Calculations on gaseous InCl2(OSiMe3) (name: dichloro(trimethylsiloxo)indium) with binary-encounter-Bethe (BEB) theory on G0W0 levels//ωB97X-D3(BJ) (remark: not checked against measurements) yield a total ionization cross section at an incident electron energy of 12 eV of 0.317 Å², a total ionization cross section at an incident electron energy of 15 eV of 2.97 Å², a total ionization cross section at an incident electron energy of 20 eV of 8.85 Å², a total ionization cross section at an incident electron energy of 30 eV of 16.8 Å², a total ionization cross section at an incident electron energy of 50 eV of 23.3 Å² and a total ionization cross section at an incident electron energy of 70 eV of 24.7 Å².

With binary-encounter-Bethe (BEB) theory on G0W0 levels//ωB97X-D3(BJ), we obtain for gaseous CoO(OH)2 (name: dihydroxooxocobalt) (remark: not checked against measurements) a total ionization cross section at an incident electron energy of 12 eV of 0.0558 Å², a total ionization cross section at an incident electron energy of 15 eV of 0.776 Å², a total ionization cross section at an incident electron energy of 20 eV of 2.38 Å², a total ionization cross section at an incident electron energy of 30 eV of 4.85 Å², a total ionization cross section at an incident electron energy of 50 eV of 7.47 Å² and a total ionization cross section at an incident electron energy of 70 eV of 8.49 Å².

With binary-encounter-Bethe (BEB) theory on Hartree-Fock orbitals with an ωB97M-V threshold, we obtain for gaseous Ni(O)H (name: hydridooxonickel) (remark: not checked against measurements; a ground state's spin is unsure) a total ionization cross section at an incident electron energy of 12 eV of 0.0942 Å².

With binary-encounter-Bethe (BEB) theory on G0W0 levels//ωB97X-D3(BJ), we obtain for gaseous TiCl3Br (name: bromotrichlorotitanium) (remark: not checked against measurements) a total ionization cross section at an incident electron energy of 12 eV of 0.166 Å², a total ionization cross section at an incident electron energy of 15 eV of 2.46 Å², a total ionization cross section at an incident electron energy of 20 eV of 6.93 Å², a total ionization cross section at an incident electron energy of 30 eV of 12.5 Å², a total ionization cross section at an incident electron energy of 50 eV of 16.6 Å² and a total ionization cross section at an incident electron energy of 70 eV of 17.3 Å².

Calculations on gaseous VO(OEt)3 (name: triethoxooxovanadium) with binary-encounter-Bethe (BEB) theory on G0W0 levels//ωB97X-D3(BJ) (remark: not checked against measurements) yield a total ionization cross section at an incident electron energy of 12 eV of 0.527 Å², a total ionization cross section at an incident electron energy of 15 eV of 2.85 Å², a total ionization cross section at an incident electron energy of 20 eV of 8.66 Å², a total ionization cross section at an incident electron energy of 30 eV of 17.5 Å², a total ionization cross section at an incident electron energy of 50 eV of 25.4 Å² and a total ionization cross section at an incident electron energy of 70 eV of 27.7 Å².

Calculations on gaseous ZnMe(hfac) (name: (hexafluoroacetylacetonato)(methyl)zinc) with binary-encounter-Bethe (BEB) theory on G0W0 levels//ωB97X-D3(BJ) (remark: not checked against measurements) yield a total ionization cross section at an incident electron energy of 12 eV of 0.368 Å², a total ionization cross section at an incident electron energy of 15 eV of 1.39 Å², a total ionization cross section at an incident electron energy of 20 eV of 4.70 Å², a total ionization cross section at an incident electron energy of 30 eV of 11.6 Å², a total ionization cross section at an incident electron energy of 50 eV of 19.1 Å² and a total ionization cross section at an incident electron energy of 70 eV of 22.1 Å².

Calculations on gaseous TiCpF3 (name: (cyclopentadienyl)trifluorotitanium) with binary-encounter-Bethe (BEB) theory on G0W0 levels//ωB97X-D3(BJ) (remark: not checked against measurements) yield a total ionization cross section at an incident electron energy of 12 eV of 0.443 Å², a total ionization cross section at an incident electron energy of 15 eV of 1.31 Å², a total ionization cross section at an incident electron energy of 20 eV of 4.67 Å², a total ionization cross section at an incident electron energy of 30 eV of 10.2 Å², a total ionization cross section at an incident electron energy of 50 eV of 15.4 Å² and a total ionization cross section at an incident electron energy of 70 eV of 17.1 Å².

With binary-encounter-Bethe (BEB) theory on G0W0 levels//ωB97X-D3(BJ), we obtain for gaseous Zn(OMe)2 (name: dimethoxozinc) (remark: not checked against measurements) a total ionization cross section at an incident electron energy of 12 eV of 0.482 Å², a total ionization cross section at an incident electron energy of 15 eV of 1.46 Å², a total ionization cross section at an incident electron energy of 20 eV of 3.82 Å², a total ionization cross section at an incident electron energy of 30 eV of 7.53 Å², a total ionization cross section at an incident electron energy of 50 eV of 11.1 Å² and a total ionization cross section at an incident electron energy of 70 eV of 12.2 Å².